Calculated properties

According to HSE06, Sb6O13 (Imm2, no. 44) has a calculated smallest direct gap of 3.66 eV, a calculated fundamental gap including spin–orbit effects of 3.22 eV and a calculated smallest same-k valence-to-conduction gap with SOC of 3.66 eV.

At the HSE06 level, Sb16Se21S3 (P-1, no. 2) shows a calculated smallest direct gap of 1.53 eV.